Simulation summary

tantalum disilicide (P6_222, No. 180), Ru impurity, chemical-potential range limited by precipitation of the pure elements or by vacancies forming spontaneously, without other compounds as competing phases by DFT-r2SCAN (remark: this method missed its lab check; this route is in doubt) -> equilibrium activation energy for diffusion by the Ta vacancy mechanism, relative to its most stable site (Ta-rich limit) 9.05 eV, equilibrium activation energy Q for diffusion via Ta vacancies in the Si-rich limit, measured from its lowest-energy site 7.67 eV
Ta4N3 (I4/mmm, No. 139), Al impurity, ordered alloy, X-rich limits defined by the elements or vacancy instability, phase diagram restricted to this compound and its elements by optB86b-vdW on r2SCAN geometries (remark: the same calculation in r2SCAN missed its lab check) -> equilibrium activation energy for diffusion by the Ta vacancy mechanism, relative to its most stable site (Ta-rich limit) 4.41 eV, equilibrium activation energy Q for diffusion via Ta vacancies in the N-rich limit, measured from its lowest-energy site 3.62 eV
Ta2N (P-31m), dissolved Mo, rich limits set by the pure elements or spontaneous vacancies, ignoring other compounds by PBEsol on r2SCAN geometries (remark: the same calculation in r2SCAN missed its lab check) -> equilibrium activation energy for diffusion by the Ta vacancy mechanism, relative to its most stable site (Ta-rich limit) 6.21 eV, equilibrium activation energy Q for diffusion via Ta vacancies in the N-rich limit, measured from its lowest-energy site 4.63 eV